[HSE06 ΔSCF on r2SCAN geometries] zinc-blende indium(III) phosphide (space group #216), Au_In defect, charge -2, atom: P with 1 Au at 2.42 Å and 3 In at 2.52 Å, 2.4 Å from the defect (remark: such values missed their lab check, which had only other elements; one k-point can split like atoms by about 0.3 eV): P 2p core-level shift (CLS) referenced to the ideal bulk crystal = -0.71 eV